{"formula": "methylated amorphous SiO2 (a model of SiOCH), with 2.8 Si-CH3 and 1.4 OH per nm²", "case": "reaction [C2H3O2]* + Ru(EtCp)2 → EtCp* + [C2H3O2]Ru(EtCp) (Ru(EtCp)2 = bis(ethylcyclopentadienyl)ruthenium) at a full inhibitor layer of acetic acid (bound by AcOH + OH* → C2H3O2* + H2O; 0.7 per nm²), 1.45 nm² cell, gas at 10 Pa", "xc": "transition-state theory on r2SCAN+rVV10", "remark": "not checked against measurements; a higher saddle may lie on the way; from a constrained structure, not a true saddle; one patch of a glass that a learned potential made; the slab may have a lower form; with estimated vibrations", "log10 of the net rate per site in s⁻¹, ignoring competing reactions (150 °C)": -30.1, "log10 of the net rate per site in s⁻¹, ignoring competing reactions (250 °C)": -24.3, "log10 of the net rate per site in s⁻¹, ignoring competing reactions (350 °C)": -20.6}
{"formula": "a-Si3N4 with 4.3 NH2/nm² and 4.3 NH/nm²", "case": "reaction RuO4 → RuO4* (in which the surface's Si-N bond parts) at a full inhibitor layer of octylphosphonic acid (bound by OctPO3H2 + NH2* → PC8H18O3* + NH3; 4.3 per nm²), less one molecule per cell,, 1.16 nm² supercell, gas pressure 10 Pa", "xc": "transition-state theory on HSE06-D3(BJ)//r2SCAN+rVV10", "remark": "not checked against measurements; a structure isn't fully relaxed; from a constrained structure, not a true saddle; its edge-sharing tetrahedra may be unusually reactive; its electronic state is in doubt; one patch of a glass that a learned potential made; other bonds change too; the final products' energy is unknown; the reference layer relaxed to a lower form; the slab has a lower form; with estimated vibrations", "log10 of the net rate per site in s⁻¹, ignoring competing reactions (150 °C)": -58.8, "log10 of the net rate per site in s⁻¹, ignoring competing reactions (250 °C)": -47.4, "log10 of the net rate per site in s⁻¹, ignoring competing reactions (350 °C)": -39.6}
{"formula": "clean tungsten (110) surface", "case": "reaction [C4H11OSi]* + Hf(NMe2)4 → NMe2* + [C4H11OSi]Hf(NMe2)3* (Hf(NMe2)4 = tetrakis(dimethylamido)hafnium) at a full inhibitor layer of methoxytrimethylsilane (bound by SiMe3(OMe) → SiC4H11O* + ½ H2; 2.7 per nm²), 1.48 nm² supercell, gas pressure 10 Pa", "xc": "transition-state theory on rev-vdW-DF2//r2SCAN+rVV10", "remark": "not checked against measurements; an unconfirmed saddle; the product can fall back, so it assumes a further step that takes 1 s; with estimated vibrations", "log10 of the net rate per site in s⁻¹, ignoring competing reactions (150 °C)": -29.6, "log10 of the net rate per site in s⁻¹, ignoring competing reactions (250 °C)": -27.7, "log10 of the net rate per site in s⁻¹, ignoring competing reactions (350 °C)": -26.4}
{"formula": "bare Mo(110)", "case": "reaction Mo(NtBu)2(NMe2)2 → Mo(NtBu)2(NMe2)* + NMe2* (Mo(NtBu)2(NMe2)2 = bis(tert-butylimido)bis(dimethylamido)molybdenum) at a full inhibitor layer of (dimethylamino)trimethylsilane (bound by SiMe3(NMe2) → SiC5H14N* + ½ H2; 2.0 per nm²), 1.54 nm² cell, gas at 10 Pa", "xc": "transition-state theory on optB88-vdW//r2SCAN+rVV10", "remark": "not checked against measurements; a product has no bond to the surface, and might desorb; the inhibitors move aside, over an unknown barrier; the product can fall back, so it assumes a further step that takes 1 s; with estimated vibrations", "log10 of the net rate per site in s⁻¹, ignoring competing reactions (150 °C)": -16.7, "log10 of the net rate per site in s⁻¹, ignoring competing reactions (250 °C)": -16.6, "log10 of the net rate per site in s⁻¹, ignoring competing reactions (350 °C)": -17.0}
{"formula": "clean ruthenium (0001) surface", "case": "reaction C6H13S* → C6H12 + SH* at a full inhibitor layer of hexanethiol (bound by HexSH → C6H13S* + ½ H2; 5.7 per nm²), supercell area of 1.57 nm²", "xc": "transition-state theory on rev-vdW-DF2//r2SCAN+rVV10", "remark": "r2SCAN+rVV10 missed its lab check on layers' densities and losses; a lower path may exist; other bonds change too; the loss may only thin the layer; with estimated vibrations", "log10 of the net rate per site in s⁻¹, ignoring competing reactions (150 °C)": -5.4, "log10 of the net rate per site in s⁻¹, ignoring competing reactions (250 °C)": -1.8, "log10 of the net rate per site in s⁻¹, ignoring competing reactions (350 °C)": 0.6, "log10 of the net rate per site in s⁻¹, ignoring competing reactions (450 °C)": 2.3}
{"formula": "bare TiN(100)", "case": "reaction MoOF4 → MoF4* + O*, 1.16 nm² cell, gas at 10 Pa", "xc": "transition-state theory on r2SCAN+rVV10", "remark": "this method missed its lab check on sticking probabilities; the product can fall back, so it assumes a further step that takes 1 s; with estimated vibrations", "log10 of the net rate per site in s⁻¹, ignoring competing reactions (150 °C)": -12.9, "log10 of the net rate per site in s⁻¹, ignoring competing reactions (250 °C)": -8.2, "log10 of the net rate per site in s⁻¹, ignoring competing reactions (350 °C)": -6.4, "log10 of the net rate per site in s⁻¹, ignoring competing reactions (450 °C)": -5.5}
{"formula": "a-Al2O3 with an OH site density of 7.2 sites/nm²", "case": "reaction O-H* + MoCl5 → O-MoCl4* + HCl at a full inhibitor layer of HCOOH (bound by HCOOH + OH* → CHO2* + H2O; 4.5 per nm²), 1.11 nm² supercell, gas pressure 10 Pa", "xc": "transition-state theory on HSE06-D3(BJ)//r2SCAN+rVV10", "remark": "not checked against measurements; an unconfirmed saddle; one patch of a glass that a learned potential made; other bonds change too; the slab has a lower form; with estimated vibrations", "log10 of the net rate per site in s⁻¹, ignoring competing reactions (250 °C)": -7.9, "log10 of the net rate per site in s⁻¹, ignoring competing reactions (400 °C)": -6.4, "log10 of the net rate per site in s⁻¹, ignoring competing reactions (550 °C)": -5.5}
{"formula": "a-HfO2 with an OH site density of 6.7 sites/nm²", "case": "reaction [CH3S]* + Hf(NMe2)4 → NMe2* + [CH3S]Hf(NMe2)3 (Hf(NMe2)4 = tetrakis(dimethylamido)hafnium) at a full inhibitor layer of methanethiol (bound by MeSH + OH* → CH3S* + H2O; 3.3 per nm²), less one molecule per cell,, 1.19 nm² supercell, gas pressure 10 Pa", "xc": "transition-state theory on HSE06-D3(BJ)//r2SCAN+rVV10", "remark": "not checked against measurements; from a constrained structure, not a true saddle; in the adsorbed product the ligand only bridges to the surface; one patch of a glass that a learned potential made; the products lie above the transition state; with estimated vibrations", "log10 of the net rate per site in s⁻¹, ignoring competing reactions (150 °C)": -1.5, "log10 of the net rate per site in s⁻¹, ignoring competing reactions (250 °C)": 0.5, "log10 of the net rate per site in s⁻¹, ignoring competing reactions (350 °C)": 0.8}